Within r2SCAN and r2SCAN+rVV10, chalcopyrite InAlAs₂ is found to have a highest linear electro-optical (Pockels) coefficient of 2.38 pm/V, a largest product of the cubed refractive index and the Pockels coefficient of 73.2 pm/V and a highest n³r normalized by the relative permittivity in the field direction of 5.96 pm/V.
Within r2SCAN and r2SCAN+rVV10, wurtzite indium phosphide is found to have a highest linear electro-optical (Pockels) coefficient of 2.75 pm/V, a largest product of the cubed refractive index and the Pockels coefficient of 79.8 pm/V and a highest n³r normalized by the relative permittivity in the field direction of 6.37 pm/V.
Within r²SCAN, magnesium zirconate (#161) is found to have a highest linear electro-optical (Pockels) coefficient of 9.28 pm/V, a largest product of the cubed refractive index and the Pockels coefficient of 71.8 pm/V and a highest n³r normalized by the relative permittivity in the field direction of 3.85 pm/V.
Within r²SCAN, monoclinic gallium(III) sulfide is found to have a highest linear electro-optical (Pockels) coefficient of 5.06 pm/V, a largest product of the cubed refractive index and the Pockels coefficient of 67.7 pm/V and a highest n³r normalized by the relative permittivity in the field direction of 6.80 pm/V.
Within r2SCAN and r2SCAN+rVV10, AgAlSnTe₄ (#82) is found to have a highest linear electro-optical (Pockels) coefficient of 10.4 pm/V, a largest product of the cubed refractive index and the Pockels coefficient of 310 pm/V and a highest n³r normalized by the relative permittivity in the field direction of 26.4 pm/V.
Within r²SCAN, SrZn(AsO₄)(OH) (#19) is found to have a highest linear electro-optical (Pockels) coefficient of 0.34 pm/V, a largest product of the cubed refractive index and the Pockels coefficient of 1.95 pm/V and a highest n³r normalized by the relative permittivity in the field direction of 0.21 pm/V.
Within r²SCAN, CaMg₂WN₄ (#31) is found to have a highest linear electro-optical (Pockels) coefficient of 1.14 pm/V, a largest product of the cubed refractive index and the Pockels coefficient of 11.5 pm/V and a highest n³r normalized by the relative permittivity in the field direction of 1.13 pm/V.
Within r²SCAN, Zn₃BeO₄ (#121) is found to have a highest linear electro-optical (Pockels) coefficient of 2.26 pm/V, a largest product of the cubed refractive index and the Pockels coefficient of 17.3 pm/V and a highest n³r normalized by the relative permittivity in the field direction of 1.99 pm/V.